Simulation summary

Mo2AsS2 in #11
functional: r2SCAN
perceptual lightness L*: 71
color coordinate a*: -2
b* coordinate in CIELAB colour space: -3
metric chroma C*ab: 3

ZrI3 (zirconium(III) iodide) in #193
functional: r2SCAN+rVV10
perceptual lightness L*: 49
color coordinate a*: 1
b* coordinate in CIELAB colour space: -12
metric chroma C*ab: 12

intermetallic Sr12Ag6In in #204
functional: r2SCAN
perceptual lightness L*: 81
color coordinate a*: 1
b* coordinate in CIELAB colour space: 2
metric chroma C*ab: 2

RhPdAl2 in P4/mmm
functional: r2SCAN
perceptual lightness L*: 74
color coordinate a*: 2
b* coordinate in CIELAB colour space: 19
metric chroma C*ab: 19